{"compound": "Zr2TiAl intermetallic", "space_group": "Fm-3m", "method": "PET-OMat-S (machine-learned potential)", "remark": "without LO-TO splitting", "top optical phonon [cm⁻¹]": 262}